Computed values

According to SCAN, LuScInF7 [Immm] (remark: doubtful: it includes the strain energy of another functional's geometry) has a Sc2InF7–Lu2InF7 mixing energy (Cmmm endmembers as reference) of 1.332 meV per atom.